Calculated properties

A freestanding sheet of CdCl2-type NiCl2 (1-layer) was studied in PBE+D2, where its electron affinity equals 5.4 eV.
The (11-20) surface of InGaPSb [R3m] (8.4 Å film) was studied in PBE+D3(BJ), where its electron affinity equals 3.9 eV.
CdSnSeTe (11-20) [R3m, No. 160] (thickness t = 6.4 Å) was studied in DFT (PBEsol), where its electron affinity equals 3.6 eV.
A freestanding sheet of HfSTe [P63mc, No. 186] (2-layer-thick film) was studied in DFT (r2SCAN) (remark: doubtful), where its electron affinity equals 5.3 eV.
Within DFT-LDA, a sheet of AlCl3 [C2/m] (1 layer) is found to have an electron affinity of 2.2 eV.
Within PBE+D3, orthorhombic MgSiN2 (100) (thickness t = 7.9 Å) is found to have an electron affinity of 2.7 eV.
Within PBEsol+D3(BJ), a freestanding sheet of HgPbSeTe [P63mc, No. 186] (2-layer-thick film) (remark: doubtful) is found to have an electron affinity of 5.4 eV.
A substitutional bismuth impurity at the sulfur site (Bi_S) (site 4 of 5) in a sheet of MoW2S5Se (1 of 15 replaced) was studied in WC (remark: doubtful), where its electron affinity equals 5.7 eV.
rhombohedral perovskite CsGeBr3 (11-20) (thickness t = 12.0 Å) was studied in PBE+D3, where its electron affinity equals 3.5 eV.
Within DFT (r2SCAN), a (100) slab of Al2GaAs3 (parent-cubic {110} orientation, thickness of about 8 Å, with replacement of the outermost arsenic by antimony) is found to have an electron affinity of 4.0 eV.
Within revTPSS, a freestanding sheet of SnGeCr2Te6 (remark: doubtful) is found to have an electron affinity of 4.7 eV.
Within DFT (PBE), a sheet of ScBiSb2Se3Te3 (remark: doubtful) is found to have an electron affinity of 4.7 eV.
CdMg5O6 (100) [C2/m, No. 12] (thickness t = 9.2 Å) was studied in DFT (PBE), where its electron affinity equals 3.4 eV.
SnGe2SeTe2 (11-20) [P3m1, No. 156] (thickness t = 8.5 Å) was studied in DFT (PBE), where its electron affinity equals 4.0 eV.
Within DFT (r2SCAN), WTiO5 (100) [Pmn21, No. 31] (thickness t = 3.8 Å) is found to have an electron affinity of 4.1 eV.
Within DFT-LDA, TaAlO4 (100) [C2/m, No. 12] (thickness t = 11.6 Å) is found to have an electron affinity of 4.3 eV.